Calculated properties

* free-standing (100) film of 8 cation layers cut from body-centred tetragonal (P42/mnm) AlN, indices defined for lattice constants 5.3, 5.3, 3.1 Å, nothing adsorbed: r2SCAN+rVV10 (remark: not checked against measurements) longitudinal surface stress along the 3.10 Å edge of the surface cell (negative if compressive) -2.59 N/m, in-plane surface stress normal to the 3.10 Å lattice vector (positive = tensile) -2.95 N/m, magnitude of the surface shear stress along the 3.10 Å cell edge 0.00 N/m